{"formula": "Sr₂SH₂", "sg": "I4/mmm, tetragonal", "xc": "PET-MAD-S 1.6+D3(BJ) (machine-learned potential)", "E_form [eV atom⁻¹]": -1.4}
{"formula": "Na2CdCl4", "sg": "Cmmm", "xc": "r²SCAN+D4", "mean atomic volume [Å³ per atom]": 25}
{"formula": "Ba₄SbTe₂I", "sg": "I4/mmm, tetragonal", "xc": "vdW-DF-cx", "electron effective mass m* [m_0]": 0.29}
{"formula": "vanadium monoselenide", "sg": "P6₃/mmc, hexagonal", "case": "+2% strain along the [0001] axis, no transverse cell relaxation", "xc": "SCAN", "remark": "not the ground state", "theoretical Eg [eV]": 0.4}